First-principles data

1. tetragonal BaBi$_4$Cl$_2$O$_6$ (space group #139), neutral Bi vacancy (site 1 of 2), 26-atom supercell: HSE06+D3(BJ) density of states within about 0.4 eV of the Fermi energy 0.509 states/eV per atom
2. hexagonal GePdPt (space group #186), (10$\bar{1}$0) surface plane, 7.1 Å thick film: DFT-PBEsol vacuum work function 4.7 eV
3. tetragonal barium copper sulfide fluoride (BaCuSF) (space group #129), (100) surface plane, 16.1 Å thick film: DFT-PBEsol specific surface energy 0.5 J/m^2
4. tetragonal gallium(III) phosphide (GaP) (space group #136), (100) surface plane, 13.3 Å thick film: revTPSS CBM depth below vacuum 3.9 eV; vs experiment: GaP (F-43m): electron affinity = 3.4 eV ((100) face, cleaned and annealed surface, UV photoemission)
5. tetragonal As$_2$BaGe (space group #122), (110) surface plane, 13.2 Å thick film: r2SCAN+D3(BJ)-ATM specific surface energy 0.5 J/m^2
6. MoFeRhNi (space group I-4m2): DFT-r2SCAN unit-cell edge length a 3.703 Å, unit-cell edge length c 7.517 Å
7. tetragonal O$_4$Rb$_3$Tc (space group #121): MACE-MPA-0 (machine-learned potential) V/N 22 Å³ per atom
8. monoclinic AsBa$_3$In$_2$P$_3$ (space group #8): DFT-r2SCAN D$_{calc}$ 4.901 g/cm3, mean nearest-neighbour (NN) spacing 2.783 Å, unit-cell edge length a 14.84 Å, b 4.402 Å, unit-cell edge length c 10.18 Å, lattice angle β of the conventional cell 124.4 °
9. SnPb (space group I-4m2): PBEsol+SOC density of states within about 0.4 eV of the Fermi energy 0.549 states/eV per atom, enthalpy of mixing ΔH$_{mix}$ with respect to pure I41/amd tin and I41/amd lead 39.55 meV/atom
10. triclinic Ba$_2$InSr (space group #1), Ca at the Ba position (11-fold site), 1-in-16 replacement: PET-MAD-S 1.6 (machine-learned potential) ΔE$_{sub}$ 0.1 eV
11. trigonal Cd$_5$S$_2$Se$_4$Zn (space group #157): rMS-RPBEl calculated largest eigenvalue gap in the neighborhood of the Fermi level 1.224 eV, calculated E$_{gap}$ (HOMO-LUMO) 1.224 eV
12. trigonal hafnium molybdate (HfMo$_2$O$_8$) (space group #164): r2SCAN+rVV10 unit-cell edge length a 5.884 Å, unit-cell edge length c 5.517 Å, D$_{calc}$ 5.004 g/cm3, mean nearest-neighbour (NN) spacing 1.782 Å, average layer-to-layer distance 5.517 Å
13. orthorhombic Sb$_3$Sc$_2$TeY$_2$ (space group #65): SG4 (remark: doubtful: it includes the strain energy of another functional's geometry) formation energy -1.1 eV/atom
14. Fe3Ge2 (space group R-3m): DFT-PBEsol bulk modulus 169 GPa
15. palladosilicide (dipalladium silicide): AM05 density of states within about 0.4 eV of the Fermi energy 0.231 states/eV per atom
16. delta-lithium metaaluminate, Zn at the Al position, 1-in-10 replacement: DFT-r2SCAN ΔE$_{sub}$ 6.4 eV
17. cubic H$_6$LiNa$_2$Rh (space group #225), (110) surface plane, 5.1 Å thick film: HSEsol E$_{vac}$ − E$_{VBM}$ 6.0 eV
18. Ru2CoAl3 (space group P4/nmm), (100) surface, 8.3 Å film: DFT-PBEsol density of states within about 0.2 eV of the Fermi energy 0.957 states/eV per atom
19. Na3Ba2CaSb2Bi (space group Amm2): HSE12s calculated energy band gap 1.3 eV
20. tetragonal C$_2$SiTi (space group #115), neutral Si vacancy, 32-atom supercell: rev-vdW-DF2 (remark: doubtful: the moment doesn't fit the electron count, so bands are partly filled on this k-mesh) net spin magnetisation per cell 2.291 μB, largest atomic spin magnetic moment 0.175 μB
21. CaAu2 (space group Imma): DFT-HSE06 density of states within about 0.4 eV of the Fermi energy 0.277 states/eV per atom
22. rhombohedral CCrNZr (space group #160), (11$\bar{2}$0) surface plane, 4.7 Å thick film: DFT-r2SCAN (remark: not the ground state; doubtful) vacuum work function 3.4 eV
23. tetragonal Au$_2$Lu$_2$Sn (space group #136): SevenNet-0 (machine-learned potential) formation energy -0.8 eV/atom
24. NbV2Ga2 (space group C2/m), (001) surface, 9.7 Å film: DFT-r2SCAN specific surface energy 2.2 J/m^2